Computed values

* Ag2CdSnSeS3 (Cm): DFT-HSE06 calculated smallest direct gap 1.11 eV
* tetragonal Ag2MgSiTe4 (I-42m, tetragonal): DD-RSH-CAM with spin-orbit coupling calculated energy by which the lowest direct gap exceeds the band gap with the DD-RSH-CAM functional 0.00 eV
* CuZr4S8 (P3m1): DFT-r2SCAN optical transmission window width above the lowest-energy plasmon 0.89 eV, hyperbolic window width ΔE 0.35 eV, chroma C* 10, L* value 66, a* (redness/greenness) -3, b* value 9
* beta-BiTaO4: DFT-r2SCAN high-frequency dielectric constant ε∞ (r2SCAN) 5.57
* tetragonal CuGaGeTe4 (I-4, tetragonal): DFT-r2SCAN bulk modulus B 36 GPa
* monoclinic manganese tantalum selenide Mn2TaSe6 (C2/m, monoclinic): DFT-r2SCAN magnetic moment per atom 0.77 μB per atom
* tetragonal Ga4SnSb2Te (I-4, tetragonal): r2SCAN+rVV10 formation energy per atom -0.18 eV/atom
* rhombohedral InAsO3 (R3m, rhombohedral): PBE0, of the electrons alone, at long wavelengths linear birefringence 0.044, refractive index 1.831
* Zr2Pd3P3 (Pnma), (410) surface: DFT-r2SCAN work function 4.55 eV
* CdI2-type TiTe2: the Boltzmann equation for a metal (on r2SCAN's electron-phonon coupling, with PBEsol's spin-orbit correction) τ_Drude (300 K, r2SCAN, SOC-corrected where applicable) 10.0 fs, ρ_max/ρ_min over crystal directions 9.86, ρel-ph (T = 300 K, lowest-resistivity direction) 67.79 μΩ·cm
* tetragonal copper magnesium oxide Cu5MgO8 (I-4m2, tetragonal): r2SCAN+U density 5.54 g/cm³, decomposition energy (negative if stable) 95 meV atom⁻¹
* orthorhombic Ca(VO)2(PO4)2 (Fdd2, orthorhombic): r2SCAN+U mean free path at which the normalized cumulative κph reaches 0.5 at 600 K in r²SCAN+U BTE calculations 9.5 nm, relative weight of four-phonon processes in the scattering of heat-conducting phonons at 600 K (r2SCAN+U Boltzmann transport) 24.9 %
* As4Te3Se3 (R3m): perturbation theory (r2SCAN) high-frequency dielectric constant ε∞ used in the AMSET calculation 33.0
* tetragonal TaRu2 intermetallic (I4/mmm, tetragonal), (001) slab: r2SCAN+rVV10 surface energy 2.66 J/m2
* tetragonal niobium chromium silicide Nb4CrSi3 (101) (I4/mcm, tetragonal): DFT-r2SCAN work function 4.05 eV
* kesterite Cu2BeSnSe4: DD-r2SCANH with spin-orbit coupling calculated bandgap energy 1.10 eV
* tetragonal strontium germanide SrGe2 (213) (I4_1/amd, tetragonal): DFT-r2SCAN surface energy 0.58 J/m2
* YNiZn (P-62m), (10-10) surface, no spin: DFT-r2SCAN surface energy 1.39 J/m2
* orthorhombic titanium indium carbide Ti4InC2 (025) (Cmcm, orthorhombic): DFT-r2SCAN surface energy 1.92 J/m2
* Nb4C3 (C2/m): DFT-r2SCAN bulk modulus B 248 GPa
* orthorhombic YF3 (Pnma, orthorhombic), temperature: 300: DFT-HSE06 lattice thermal cond. κ_latt ∥ c (T = 300 K, HSE06, Boltzmann eq.) 2.86 W/m·K
* Ga2BiAs (I-42d): r2SCAN+rVV10 (remark: without scattering by electrons) κph,a (300 K, r2SCAN BTE) 11.48 W/m·K, κ_lat,b (300 K, BTE, r2SCAN) 11.48 W/m·K, lattice thermal conductivity along the c axis at 300 K (BTE, r2SCAN) 10.38 W/m·K, direction-averaged phonon thermal conductivity of the isotopically pure crystal at 300 K from the Boltzmann transport equation with r2SCAN 11.16 W/m·K, κL along the highest-κ direction at 300 K (r2SCAN, BTE) 11.48 W/m·K
* tetragonal Al2SbSe4 (P4/nnc, tetragonal): strained cells' stresses (r2SCAN+rVV10) longitudinal elastic modulus (AMSET input) 57 GPa
* tetragonal CePd5Ag2 intermetallic (I4/mmm, tetragonal): r2SCAN+rVV10 formation energy per atom -0.47 eV/atom